Computed values

Within PBE, Ga5AlN3Sb3 (#6) (-1% isotropic strain within the (010) plane) is found to have a longest Al bond length in the first coordination shell of 1.976 angstrom.
Ga3Al3P5As (#25) (-1% axial strain in the [100] direction) was studied in PBE, where its longest Al bond length in the first coordination shell equals 2.463 angstrom and its mean ε_trans equals 0.231 %.